Computed values

r2SCAN run on B2 PdSc, Ag_Pd, 6.25% Ag substitution finished: mean density of states in a window of roughly ±0.4 eV centred on EF = 0.646 states/eV per atom
TM run on Y5Ni2Sn (Fmmm) finished: mean density of states in a window of roughly ±0.4 eV centred on EF = 1.081 states/eV per atom
rVV10 run on Ge4Bi3InTe10 (Pm), neutral Ge vacancy (site 3 of 4), 36-atom cell (remark: doubtful: the average over energy may be far from the value at the Fermi level itself, and can even change the other way) finished: mean density of states in a window of roughly ±0.4 eV centred on EF = 0.370 states/eV per atom
GAM run on Ti3As (I-4), Nb substituting for Ti (next to 2 As and 10 Ti), 1 in 24 finished: mean density of states in a window of roughly ±0.4 eV centred on EF = 0.883 states/eV per atom
SCAN+rVV10 run on TiSbTe (No. 71) finished: mean density of states in a window of roughly ±0.4 eV centred on EF = 0.278 states/eV per atom
r2SCAN run on AgCa2 (No. 62), neutral Ca_Ag, 24-atom host supercell finished: mean density of states in a window of roughly ±0.4 eV centred on EF = 0.821 states/eV per atom
r2SCAN+SOC run on CuAuBa2As2 (No. 187), Pb_Cu, site fraction 1/4 finished: mean density of states in a window of roughly ±0.4 eV centred on EF = 0.218 states/eV per atom
PBEsol run on TaMo2CrN2 (P4mm), S substituting for N (next to 4 Cr, 1 Mo and 1 Ta), 1 in 8 finished: mean density of states in a window of roughly ±0.4 eV centred on EF = 0.519 states/eV per atom, spin polarization P close to the Fermi level = 27.74 %, total magnetic moment per cell = 7.218 Bohr magnetons, maximum atom-resolved spin moment = 1.839 Bohr magnetons